AlBr<sub>3</sub>(ads) → AlBr<sub>2</sub>(ads) + Br(ads) on Al<sub>3</sub>Sc(111) with mixed Al/Sc termination
functional: RPBE//rev-vdW-DF2
activation barrier from the adsorbed reactant: 0.12 eV
energy of the transition state relative to the gas-phase reactant: -0.94 eV

amorphous mixed oxide of indium, gallium and zinc in the atomic proportions 1:1:2, Zn atom (bonded to 5 O; to 4 O without the defect; 2.05 Å from the defect) at an O vacancy (charge +2; the missing O was bonded to 1 In and 3 Zn; nearest metals Zn at 2.0 Å, Zn at 2.0 Å, Zn at 2.3 Å, In at 2.4 Å and In at 3.3 Å)
functional: DFT-r2SCAN
remark: such values missed their lab check; a learned potential made the glass; includes a lasting rearrangement of the glass; the sign means little, as η is near 1
quadrupole coupling C_Q of ⁶⁷Zn: -14.5 MHz
field-gradient asymmetry η: 0.99

NbCl<sub>5</sub> on clean Ru(0001), molecular adsorption, coverage 0.99 nm⁻²
functional: vdW-DF2
shortest bond from adsorbate Nb to surface Ru: 2.54 Å

a-Ga<sub>2</sub>O<sub>3</sub>, O atom (bonded to 3 Ga at 1.82 to 2.01 Å) (the lower in coupling of 2 such), quenched sample no. 4, free of defects
functional: DFT-r2SCAN
remark: such values missed their lab check; a learned potential made the glass
quadrupole coupling C_Q of ¹⁷O: 5.68 MHz
field-gradient asymmetry η: 0.52

α-cristobalite SiO<sub>2</sub>(101) with 4.9 single Si-OH groups per nm², reaction O-SiH2(NEt2)* + N2O → O-SiH(NEt2)(OH)* + N2 (oxidant's insertion; following O-H* + SiH2(NEt2)2 → O-SiH2(NEt2)* + HNEt2; the grafted Si is bonded to one O of the surface), lateral cell area of 1.63 nm²
functional: r²SCAN+rVV10
Bader charge of the reacting Si atom at the transition state: 3.09 e
Bader charge of the reacting H atom at the transition state: -0.45 e
Bader charge of the reacting N atom at the transition state: 0.09 e
Bader charge of the reacting O atom at the transition state: -0.61 e

AlN (P6<sub>3</sub>mc), ordered alloy with Be on 1 of 8 Al sites, wurtzite-type, uncharged Al<sub>7</sub>BeN<sub>8</sub> cell in space group P3m1, [0001] tensile loading with all other stresses relaxed to zero
functional: DFT-r2SCAN
strain energy (at 1% tensile strain): 0.6 meV/atom
strain energy (at 2.5% tensile strain): 3.9 meV/atom
strain energy (at 5% tensile strain): 17.5 meV/atom
strain energy (at 7.5% tensile strain): 43.9 meV/atom
strain energy (at 8.8% tensile strain): 62.0 meV/atom
strain energy (at 10% tensile strain): 83.0 meV/atom

inward transport of atomic oxygen at the Al<sub>3</sub>Ti (110) facet terminated by aluminum, O coverage 10.0 nm⁻² (7 per cell), least strongly bound atom, lowest-energy subsurface site at depth ≤ 2.15 Å → lowest-energy site at depth 2.15–5 Å, others stay on the surface
functional: r²SCAN+rVV10 on rescaled rev-vdW-DF2 geometries
remark: not checked against measurements; the layer reconstructs the surface, and other reconstructions may be lower; metastable, as a structure with another adatom moved lies lower
overall barrier (without zero-point energy): 1.58 eV

Σ11 (77-1)/(-5-57)[1-10] asymmetric tilt grain boundary in diamond-cubic Ge
functional: DFT-r2SCAN
remark: a lower structure may exist; may depend on the cell's size
shortest Ge-Ge distance: 2.38 Å

beta-Si<sub>3</sub>N<sub>4</sub> (P6<sub>3</sub>/m), Fe<sub>Si</sub> defect, isotropic average, -2 charge state, 4 unpaired spins, electron-phonon scattering not included
functional: HSE06 (partly with r²SCAN force constants) + T-matrix and Boltzmann transport
remark: the same calculation in r2SCAN missed its lab check on dopants that give free carriers; the defect's scattering is probably a little low; leaves out scattering by the defect's spin or reorientation; may not be converged in the phonon mesh; this method makes the pure crystal's conductivity far too high
lattice thermal conductivity at 300 K (1e17 defects/cm³): 203 W/(m K)
lattice thermal conductivity at 300 K (1e18 defects/cm³): 195 W/(m K)
lattice thermal conductivity at 300 K (1e19 defects/cm³): 150 W/(m K)
lattice thermal conductivity at 300 K (1e20 defects/cm³): 71.5 W/(m K)

the gas-phase ion-pair formation e⁻ + Mo(CO)2(PH3) → Mo(CO)(PH3)⁻ (rearranged) + CO⁺ + e⁻
functional: B2GP-PLYP-D3(BJ)//ωB97X-D3(BJ)
remark: not checked against measurements
thermochemical threshold energy at 0 K: 14.59 eV

a free-standing (110) film of 16 cation layers cut from rock salt (Fm-3m) ZnO, bare
functional: r²SCAN+rVV10
remark: not checked against measurements
mean cation Bader charge in cation layer 7 (counted from the surface, mean of both faces): 1.32 e
mean cation Bader charge in cation layer 8 (counted from the surface, mean of both faces): 1.32 e

a 4-atom Ir cluster on Rh(111), lowest heaped or upright form
functional: DFT-PBEsol
shortest Ir-Ir distance within the cluster: 2.43 Å
shortest distance to a surface Rh atom: 2.49 Å
net Bader charge on the cluster: -0.11 e
net Hirshfeld spin moment on the cluster: 0.0 μB
adhesion energy against the free cluster frozen in this shape (positive if bound): 12.29 eV

the reaction CHNC(CH3)NC* → CNC(CH3)NC* + H* on Ni(111)
functional: RPBE//rev-vdW-DF2
activation barrier from the adsorbed reactant: 0.03 eV

substitutional fluorine impurity (F_O) in amorphous InGaZnO<sub>4</sub> prepared by melt quenching at 270 K/ps, O site originally coordinated by Ga (1.89 Å) and three Zn (2.04, 2.04, 2.10 Å), E<sub>F</sub> at the CBM, referenced to ½F<sub>2</sub> and ½O<sub>2</sub>
functional: HSE06 (relaxed in HSE06)
remark: a learned potential made the glass; not checked against measurements; one site in one model; may include the glass's own relaxation
formation energy (charge +1): -1.12 eV

zinc-blende GaAs (F-43m), F on As's site, with the pure elements as reservoirs
functional: r²SCAN with HSE06 band edges
remark: not checked against measurements
formation energy with Fermi level in mid gap: -0.71 eV
most stable charge with Fermi level in mid gap: 0.00 e

interstitial C near the interface of SiO<sub>2</sub> on the polar faces of 4H-SiC, 0.5 Å into 4H-SiC from interface 1 (Si-face (0001), SiO<sub>2</sub>/4H-SiC), 2 C + 1 Si bonds at q = +2, 1 C + 3 Si bonds at q = -2
functional: DFT-HSE06
remark: one site in one model; this method missed its lab check
transition level above valence band of 4H-SiC (+2/+1): 0.82 eV
transition level below conduction band of 4H-SiC (+2/+1): 2.32 eV
transition level above valence band of amorphous SiO2 (+2/+1): 2.99 eV
transition level below conduction band of amorphous SiO2 (+2/+1): 4.48 eV
transition level above valence band of 4H-SiC (+1/0): 1.31 eV
transition level below conduction band of 4H-SiC (+1/0): 1.82 eV

amorphous TiO<sub>2</sub> surface bearing 4.1 OH groups per nm², MoO2Cl2 adsorbed on a full inhibitor layer of butanethiol (bound by BuSH + OH* → C4H9S* + H2O; 2.7 per nm²), 1.46 nm² periodic slab, gas held at 10 Pa
functional: transition-state theory on optB88-vdW//r²SCAN+rVV10
remark: not checked against measurements; one patch of a glass that a learned potential made; with estimated vibrations
log10 of the equilibrium fractional coverage by the intact molecule, ignoring reactions (400 °C): -4.0

surface-bound CH<sub>3</sub>NH<sub>2</sub> on silicon-terminated Mo<sub>3</sub>Si(110)
functional: detailed balance with unit sticking on optB88-vdW//rev-vdW-DF2
remark: the same calculation in rev-vdW-DF2 missed its lab check on binding energies
log10 of the desorption rate constant in s⁻¹ (200 °C): 4.2
log10 of the desorption rate constant in s⁻¹ (300 °C): 6.4
log10 of the desorption rate constant in s⁻¹ (400 °C): 7.9

La occupying one Zr lattice site in an orthorhombic-phase Hf<sub>0.5</sub>Zr<sub>0.5</sub>O<sub>2</sub> stack with TiN(111) top and bottom electrodes and excess O at an areal density of 5.6 nm⁻², site with 7 O ligands inside the orthorhombic Hf<sub>0.5</sub>Zr<sub>0.5</sub>O<sub>2</sub> layer, 5.2 Å away from the electrode's last atomic plane at interface 1, areal concentration 6.3×10¹³ per cm²
functional: LAK
remark: one site in one model; the oxide holds a little charge at the Fermi level
charge state at the electrode's Fermi level: -1 e

monolayer MoS<sub>2</sub> with an adsorbed Ni_4 cluster, adsorption only, no surface reaction
functional: HSE06+D3(BJ)//r²SCAN+rVV10
remark: the same calculation in r2SCAN+rVV10 missed its lab check; the program warned about an electronic state
energy of the heaped or upright form less the flat-lying form: 0.07 eV

isolated Na⁰–Ti⁰ atom pair, in the lowest electronic state located
functional: scalar-relativistic r²SCAN
energy of the next electron configuration found above the lowest (0.5 Å apart): 0.98 eV
energy of the next electron configuration found above the lowest (0.6 Å apart): 0.10 eV
energy of the next electron configuration found above the lowest (0.7 Å apart): 0.42 eV
energy of the next electron configuration found above the lowest (0.8 Å apart): 0.60 eV
energy of the next electron configuration found above the lowest (0.9 Å apart): 0.38 eV
energy of the next electron configuration found above the lowest (1 Å apart): 0.35 eV

the reaction MoCp2Cl2* + Al* → MoCp2Cl* + AlCl* on Mo(110)
functional: rev-vdW-DF2
remark: this method puts whole depositions too far uphill
reaction energy (each species adsorbed separately): -2.93 eV

L10 HgPd, after r2SCAN structural relaxation
functional: PBEsol + Boltzmann transport with a constant relaxation time
remark: the same calculation in r2SCAN missed its lab check on Hall coefficients for a constant mean free path
ordinary weak-field Hall coefficient at 295 K (negative if electron-like) (field along a): -0.505 ×10⁻¹⁰ m³/C
ordinary weak-field Hall coefficient at 295 K (negative if electron-like) (field along c): 0.978 ×10⁻¹⁰ m³/C
ordinary weak-field Hall coefficient at 295 K (negative if electron-like) (averaged over directions): -0.011 ×10⁻¹⁰ m³/C

amorphous HfO<sub>2</sub> surface bearing 6.7 OH groups per nm², reaction [C4H9S]* + HfCp2Me2 → Me* + [C4H9S]Hf(C5H5)2Me (HfCp2Me2 = bis(cyclopentadienyl)dimethylhafnium) at a full inhibitor layer of butanethiol (bound by BuSH + OH* → C4H9S* + H2O; 3.3 per nm²), 1.19 nm² periodic slab, gas held at 10 Pa
functional: transition-state theory on HSE06-D3(BJ)//r²SCAN+rVV10
remark: not checked against measurements; an unconfirmed saddle; one patch of a glass that a learned potential made; with estimated vibrations
Arrhenius activation energy of the reaction from the adsorbed state (250 °C): 1.25 eV
log10 of the rate constant of the reaction from the adsorbed state in s⁻¹ (250 °C): -0.9
log10 of the reverse rate constant in s⁻¹ (250 °C): 10.6
log10 of the reaction probability per collision (250 °C): -12.5

H-passivated Si(110) with a single H bonded to every outermost Si atom, BCl3 adsorbed, 1.25 nm² periodic slab, gas held at 10 Pa
functional: transition-state theory on ωB97M-V//r²SCAN+rVV10
remark: not checked against measurements
log10 of the equilibrium fractional coverage by the intact molecule, ignoring reactions (250 °C): -8.8

polar Pca2₁ Hf<sub>0.75</sub>Zr<sub>0.25</sub>O<sub>2</sub> containing Sr on 6.25% of cation sites together with compensating O-site vacancies on 3.12% of O sites, at zero stress, single quasirandom Hf<sub>23</sub>Zr<sub>7</sub>Sr<sub>2</sub>O<sub>62</sub> supercell without domain walls, tensor axes: 1 long axis, 3 along P (P = 0 in fluorite)
functional: DFT-r2SCAN
remark: not checked against measurements
elastic constant C44: 88 GPa
elastic constant C55: 75 GPa
elastic constant C66: 105 GPa

lutetium and tantalum co-doped Hf<sub>0.5</sub>Zr<sub>0.5</sub>O<sub>2</sub>, monoclinic P21/c polymorph, 12.5% and 12.5% of cation sites respectively, fully relaxed Hf<sub>12</sub>Zr<sub>12</sub>Lu<sub>4</sub>Ta<sub>4</sub>O<sub>64</sub> supercell, one special quasi-random structure
functional: DFT-HSE06
remark: not checked against measurements
theoretical band gap (counting any defect levels): 5.02 eV

amorphous mixed oxide of indium, gallium and zinc in the atomic proportions 4:2:3, In atom (neighbours O at 2.10, 2.11, 2.18, 2.21 and 2.32 Å; nearest metal In at 3.09 Å; 2.02 Å from the defect) at an O vacancy (charge +1; the missing O was bonded to 2 In and 1 Ga; nearest metals Ga at 1.7 Å, In at 2.0 Å, In at 2.1 Å, In at 3.1 Å and Ga at 3.2 Å)
functional: DFT-r2SCAN
remark: not checked against measurements; a learned potential made the glass; this method's Ga and In couplings were 30 to 70% too small in two measured radicals; the isotropic part lacks core polarization; this form is never the stable one in HSE06
isotropic ¹¹⁵In hyperfine coupling: 624 MHz
principal ¹¹⁵In hyperfine value (smallest in size): 591 MHz
principal ¹¹⁵In hyperfine value (middle in size): 594 MHz
principal ¹¹⁵In hyperfine value (largest in size): 687 MHz

RP Ba<sub>2</sub>HfO<sub>4</sub>, I4/mmm structure at its equilibrium lattice parameters
functional: DFT-PBEsol
remark: not checked against measurements
lowest zone-center optical phonon (28-atom cell, no LO-TO splitting): 35 cm-1
highest zone-center optical phonon (28-atom cell, no LO-TO splitting): 800 cm-1

amorphous Ta<sub>2</sub>O<sub>5</sub> slab bearing 4.7 OH per square nanometer of surface, band of the Ta-O stretch of OH bonded to Ta (mixed with the bend of OH bonded to Ta; the lower in wavenumber of 2 such; one mode per cell), A<sub>cell</sub> = 1.3 nm²
functional: rev-vdW-DF2
remark: such values missed their lab check in r2SCAN+rVV10; one small patch, and a learned potential made the glass; less sure, as it couples to atoms that were held
harmonic wavenumber: 557 cm-1

amorphous mixed oxide of indium, gallium and zinc in the atomic proportions 2:1:2, Ga atom (bonded to 4 O; 3.87 Å from the defect) at an O vacancy (charge 0; the missing O was bonded to 1 In, 1 Ga and 1 Zn; nearest metals Ga at 1.5 Å, Zn at 1.6 Å, In at 2.2 Å, Zn at 3.3 Å and Zn at 3.4 Å)
functional: LAK on r²SCAN geometries
remark: such values missed their lab check; a learned potential made the glass
quadrupole coupling C_Q of ⁷¹Ga: -19.2 MHz

first-order saddle point on the gas-phase potential energy surface for Si(CH<sub>3</sub>)<sub>3</sub>(OCH<sub>3</sub>) + cyclo[CH<sub>2</sub>SiH<sub>2</sub>CH<sub>2</sub>SiH<sub>2</sub>] → Si(CH<sub>3</sub>)<sub>3</sub>(CH<sub>2</sub>SiH<sub>2</sub>CH<sub>2</sub>SiH<sub>2</sub>OCH<sub>3</sub>), singlet path; second reactant: a molecular model of a carbosilane ring of two Si; surface modeled: a low-k organosilicate
functional: ωB97X-D3(BJ)
Si-O distance (breaking bond): 1.81 Å
Si-O Mayer bond order (breaking bond): 0.65
Si-C distance (breaking bond): 2.38 Å
Si-C Mayer bond order (breaking bond): 0.44
Si-C distance (forming bond): 2.49 Å
Si-C Mayer bond order (forming bond): 0.39